* monoclinic Nb₈Ba₅KRbO₂₆ (P2/m, no. 10): DFT-r2SCAN formation enthalpy -3.03 eV per atom
* 1T-vanadium diselenide: r2SCAN+rVV10 shear modulus μ 8 GPa, modulus of elasticity 23 GPa